[PBEsol on r²SCAN+rVV10 geometries] a free-standing (011) film of 12 cation layers cut from non-polar orthorhombic (Pbcn) ZrO2, indexed on a 5.0 × 5.6 × 5.2 Å cell, bare (remark: not checked against measurements): E(parent bulk) − E(monoclinic P21/c bulk) = 159.5 meV per cation
[r²SCAN on r²SCAN+rVV10 geometries] a free-standing (011) film of 8 cation layers cut from polar orthorhombic (Pca21) Hf0.5Zr0.5O2, polar axis c, Hf and Zr in alternate planes, with 1 × (O²⁻ added on the positive face and O²⁻ taken off on the negative face) per 37 Å² cell (remark: not checked against measurements): E(parent bulk) − E(monoclinic P21/c bulk) = 54.6 meV per cation
[r²SCAN on r²SCAN+rVV10 geometries] a free-standing (112) film of 8 cation layers cut from tetragonal (P42/nmc) HfO2, indexed on a 3.6 × 3.6 × 5.2 Å cell, with 3 HF taken up on each face per 36 Å² cell (remark: not checked against measurements): E(parent bulk) − E(monoclinic P21/c bulk) = 147.5 meV per cation